Calculated properties

r²SCAN run on Ba₂MgPd₄Sb₃ (P4̄m2), point defect Sb_{Pd}× (site 1 of 3), 40 atoms/cell finished: mean outward displacement of first-shell atoms from the defect site = 0.271 angstrom, max. displacement of host atoms = 0.275 angstrom
r²SCAN run on In5P4Sb (Cm), neutral In vacancy (site 5 of 5), 30-atom cell finished: mean outward displacement of first-shell atoms from the defect site = -0.157 angstrom, max. displacement of host atoms = 0.176 angstrom
r²SCAN run on RuCoGa₂ (Fm3̄m), point defect V_{Ga}×, 32 atoms/cell finished: mean outward displacement of first-shell atoms from the defect site = 0.012 angstrom, max. displacement of host atoms = 0.063 angstrom
r²SCAN run on FrInO₂ (I4̄2d), point defect V_{O}×, 32 atoms/cell finished: mean outward displacement of first-shell atoms from the defect site = -0.340 angstrom, max. displacement of host atoms = 0.485 angstrom
r²SCAN run on TiNbGe (P6̄2m), point defect V_{Ge}× (6-fold site), 27 atoms/cell finished: mean outward displacement of first-shell atoms from the defect site = -0.256 angstrom, max. displacement of host atoms = 0.281 angstrom
r²SCAN run on La₆P₅S (C2/m), point defect V_{La}× (site 2 of 2), 36 atoms/cell finished: mean outward displacement of first-shell atoms from the defect site = 0.154 angstrom, max. displacement of host atoms = 0.173 angstrom
r²SCAN run on Ba₂CuAuO₄ (P4/mmm), point defect V_{Cu}×, 32 atoms/cell finished: mean outward displacement of first-shell atoms from the defect site = 0.131 angstrom, max. displacement of host atoms = 0.144 angstrom
GGA-PBEsol run on PbCdSnTe₃ (P1), point defect Pb_{Te}× (next to 3 Cd, 2 Pb and 1 Sn), 36 atoms/cell finished: mean outward displacement of first-shell atoms from the defect site = 0.003 angstrom, max. displacement of host atoms = 0.237 angstrom
GGA-PBEsol run on Mn₃Co₄Pt (P4mm), point defect V_{Pt}×, 32 atoms/cell (remark: doubtful) finished: mean outward displacement of first-shell atoms from the defect site = -0.080 angstrom, max. displacement of host atoms = 0.095 angstrom
r²SCAN run on KTlCl₂ (P4/mmm), point defect V_{Tl}×, 32 atoms/cell finished: mean outward displacement of first-shell atoms from the defect site = 0.080 angstrom, max. displacement of host atoms = 0.305 angstrom
r²SCAN run on Hf₃RhCoCuAl₃ (P6̄), point defect V_{Hf}×, 27 atoms/cell finished: mean outward displacement of first-shell atoms from the defect site = -0.063 angstrom, max. displacement of host atoms = 0.603 angstrom
r²SCAN run on In₃GaAlSb₅ (Imm2), point defect V_{In}× (site 2 of 3), 30 atoms/cell finished: mean outward displacement of first-shell atoms from the defect site = -0.340 angstrom, max. displacement of host atoms = 0.406 angstrom
r²SCAN run on V7Rh (Im-3m), neutral V vacancy (next to 2 Rh and 6 V), 32-atom cell finished: mean outward displacement of first-shell atoms from the defect site = -0.057 angstrom, max. displacement of host atoms = 0.064 angstrom
r²SCAN run on PdCu₂Se₄ (Imma), point defect Se_{Pd}×, 28 atoms/cell finished: mean outward displacement of first-shell atoms from the defect site = 0.120 angstrom, max. displacement of host atoms = 0.130 angstrom
r²SCAN run on YLu₂ScO₆ (R3), point defect V_{Lu}× (site 1 of 2), 30 atoms/cell finished: mean outward displacement of first-shell atoms from the defect site = 0.217 angstrom, max. displacement of host atoms = 0.295 angstrom
GGA-PBEsol run on Ge₇SSe₅Te (Cm), point defect Ge_{Se}× (site 3 of 5), 42 atoms/cell finished: mean outward displacement of first-shell atoms from the defect site = -0.143 angstrom, max. displacement of host atoms = 0.263 angstrom
r²SCAN run on Ga₅AlP₂Sb₄ (P1), point defect P_{Sb}× (next to 4 Ga), 24 atoms/cell finished: mean outward displacement of first-shell atoms from the defect site = -0.184 angstrom, max. displacement of host atoms = 0.202 angstrom
r²SCAN+D3(BJ) run on Al2NP (R3m), neutral P vacancy, 52-atom cell finished: mean outward displacement of first-shell atoms from the defect site = -0.218 angstrom, max. displacement of host atoms = 0.363 angstrom
GGA-PBEsol run on Ag₇Te₃Se (Cm), point defect Te_{Ag}× (site 2 of 5), 33 atoms/cell finished: mean outward displacement of first-shell atoms from the defect site = 0.171 angstrom, max. displacement of host atoms = 0.907 angstrom
r²SCAN run on LaHf₂Ir₂ (I4/mmm), point defect Hf_{La}×, 25 atoms/cell finished: mean outward displacement of first-shell atoms from the defect site = -0.028 angstrom, max. displacement of host atoms = 0.107 angstrom
r²SCAN run on NaIn₂GaI₄ (P2/m), point defect V_{Ga}×, 32 atoms/cell finished: mean outward displacement of first-shell atoms from the defect site = 0.183 angstrom, max. displacement of host atoms = 0.279 angstrom
r²SCAN run on Ti₄Nb₄Si₅Ge₃ (Pm), point defect V_{Ge}× (site 2 of 3), 32 atoms/cell finished: mean outward displacement of first-shell atoms from the defect site = -0.082 angstrom, max. displacement of host atoms = 0.317 angstrom
GGA-PBEsol run on CrNiN₂ (I4̄2d), point defect V_{N}×, 32 atoms/cell (remark: doubtful) finished: mean outward displacement of first-shell atoms from the defect site = -0.087 angstrom, max. displacement of host atoms = 0.158 angstrom
r²SCAN run on MoRh7 (Fm-3m), neutral Rh vacancy (next to 2 Mo and 10 Rh), 32-atom cell finished: mean outward displacement of first-shell atoms from the defect site = -0.043 angstrom, max. displacement of host atoms = 0.113 angstrom